1. C$_4$RuSc$_3$ [Immm, orthorhombic]: r2SCAN Drude plasma frequency 2.84 eV, rms band velocity at the Fermi level 3.38 ×10⁵ m/s, ρλ 23.7 ×10⁻¹⁶ Ω m², lowest free-carrier plasma energy 1.70 eV, plasma frequency along the direction where it is highest 3.61 eV, electrical resistivity times electron mean free path (ρ·λ) for transport along the best axis 15.5 ×10⁻¹⁶ Ω m²
2. SrWF6 [R-3]: r2SCAN+U W spin moment magnitude (with SOC) 0.93 Bohr magnetons, total spin magnetic moment with spin-orbit coupling 1.94 μB per formula unit
3. Hf$_2$N$_2$Ni [I4/mmm, tetragonal]: r2SCAN minimum Ni–N interatomic distance 1.93 angstrom, minimum Hf–N interatomic distance 2.23 angstrom
4. Fe$_4$Ni$_3$Pd [Pmma, orthorhombic]: r2SCAN Drude plasma frequency 5.65 eV, rms band velocity at the Fermi level 4.91 ×10⁵ m/s, ρλ 10.2 ×10⁻¹⁶ Ω m², lowest free-carrier plasma energy 5.43 eV, plasma frequency along the direction where it is highest 6.06 eV, electrical resistivity times electron mean free path (ρ·λ) for transport along the best axis 8.12 ×10⁻¹⁶ Ω m²